Simulation summary

| Compound | Symmetry | Functional | Remark | E_form [eV per atom] | lab value |
|---|---|---|---|---|---|
| SrSnO2 | Pmmn | DFT (r2SCAN) | - | -2.18 | - |
| AuBr₃ClK₂ | Amm2 | N12 | - | -1.06 | - |
| SnGeS4 | P21 | DFT-PBEsol | - | -0.27 | - |
| InRu₂Y₃ | P4/mmm | GAM | - | -0.28 | - |
| TaMoAsP | Imm2 | PET-OMat-S (machine-learned potential) | - | -0.55 | - |
| Ag₂InSb₂Sn | R3m | optB88-vdW | - | 0.08 | - |
| BeCuGaTe₃ | Cm | SevenNet-0+D3(BJ) (machine-learned potential) | - | -0.24 | - |
| Al₄As₃Bi | P4̄3m | DFT-PBEsol | - | -0.25 | - |
| CdF₆NaRb | P312 | DFT (r2SCAN) | doubtful: a missing or small moment may come from starting with too little spin, or none | -2.03 | - |
| CsRbCl2 | P4/mmm | r2SCAN+D4 | doubtful: it includes the strain energy of another functional's geometry | -2.25 | - |
| Cd₂Hg₂SSe₂Te | P1 | mBEEF | - | -0.42 | - |
| O₄SiZn₂ | P3̄m1 | DFT (r2SCAN) | - | -2.13 | O4SiZn2 (trigonal, R-3): formation enthalpy -1642 kJ/mol |
| Zr4Si3GeTe2Se2 | Fmm2 | MACE-MPA-0 (machine-learned potential) | doubtful: it relaxed to a cell whose proportions differ from the given one's by over 8% | -0.94 | - |
| Y3AlO | Pm-3m | WC | - | -1.50 | - |
| MnNi₄ | Immm | DFT (r2SCAN) | - | -0.09 | - |
| Ir₃RhSn₂Ti₂ | C222 | hybrid DFT (HSE06) | - | -0.85 | - |
| YGaO3 | R3c | DFT (LDA) | - | -3.05 | - |
| Ge₃Se₂SnTe₂ | R3m | r2SCAN+rVV10 | - | -0.16 | - |
| AgAlSe₄Si | I4̄ | PET-OMAD-S (machine-learned potential) | - | -0.51 | - |
| AgBeCuSnTe₄ | I4̄ | PET-OMat-S (machine-learned potential) | - | -0.19 | - |
| Nb₂PdS₄Se₂ | C2/m | r2SCAN+D3(BJ) | - | -0.97 | - |
| B-Nb2O5 | C2/c | DFT (r2SCAN) | - | -2.89 | Nb2O5 (phase not stated): formation enthalpy -454 kcal/mol (298 K) |
| AlPt₂SiZn₄ | P6̄m2 | DFT-PBEsol | - | -0.45 | - |
| AsCu₃Te₄ | I4̄2m | DFT-PBEsol | - | 0.01 | - |